HSE06 on r2SCAN geometries predicts that a Ga atom (bonded to 4 O; 3.04 Å from the defect) at interstitial H (charge -1; as H on metal; nearest metals In at 1.8 Å, Ga at 3.0 Å, Ga at 3.0 Å, In at 3.0 Å and Zn at 3.1 Å) in low-density amorphous InGaZnO4 (4.75 g/cm³) (remark: such values missed their lab check; a learned potential made the glass; usually not the lowest form at this charge) has a nuclear quadrupole coupling constant C_Q of ⁷¹Ga of -23.4 MHz.